Calculated properties

a-InGaZnO4 at a low density of 4.75 g/cm³, Ga atom (bonded to 4 O; 2.94 Å from the defect) at an O vacancy (charge 0; the missing O was bonded to 1 In, 2 Ga and 1 Zn; nearest metals Ga at 1.6 Å, In at 2.1 Å, Ga at 2.2 Å, Zn at 2.5 Å and Ga at 2.9 Å) by HSE06 on r2SCAN geometries (remark: such values missed their lab check; a learned potential made the glass) -> ⁷¹Ga quadrupolar coupling constant C_Q -15.8 MHz